crystal	space group	system	method	remark	result
Pd5Au (100) surface	Cmmm, orthorhombic	film 7.8 angstroms in thickness	r2SCAN+SOC	-	D(E) averaged from about 0.2 eV below to about 0.2 eV above E_F 1.683 states/eV per atom
Sc2Ti2Ge2N	I4/mmm	(100) surface, 6.0 Å film	HSE06 hybrid DFT	-	D(E) averaged from about 0.2 eV below to about 0.2 eV above E_F 0.549 states/eV per atom
Ca5Mg (110) surface	P4/mmm, tetragonal	film 8.4 angstroms in thickness	r2SCAN meta-GGA	-	D(E) averaged from about 0.2 eV below to about 0.2 eV above E_F 1.056 states/eV per atom
HfZr4N (110) surface	P-1, triclinic	film 7.4 angstroms in thickness	HSE06 hybrid DFT	-	D(E) averaged from about 0.2 eV below to about 0.2 eV above E_F 0.690 states/eV per atom
ZrTiAg	-	(101) slab, roughly 10 Å in thickness, outermost Ag sites occupied by Zn	HSE06 hybrid DFT	-	D(E) averaged from about 0.2 eV below to about 0.2 eV above E_F 0.549 states/eV per atom; degree of spin polarisation around E_F -4.16 %; largest single-site spin moment (m_max) 1.105 Bohr magnetons
Ru4Ni3	-	(100) film, about 8 Å thick ({221} on the underlying cubic axes), with Ir for the outermost Ru	HSE06 hybrid DFT	-	D(E) averaged from about 0.2 eV below to about 0.2 eV above E_F 0.822 states/eV per atom
Sc2FePt	-	(110) slab, thickness: approx. 11 Å	r2SCAN meta-GGA	doubtful: the cells may differ in a second way, such as a distortion that only some of them made, so their differences needn't come from the stated change	D(E) averaged from about 0.2 eV below to about 0.2 eV above E_F 0.658 states/eV per atom
Sc2Pt2Ga	-	(100) slab, slab thickness of about 8 Å, indexed in the ordered cell, Ga atoms nearest the surface replaced with In	optB88-vdW	-	D(E) averaged from about 0.2 eV below to about 0.2 eV above E_F 0.729 states/eV per atom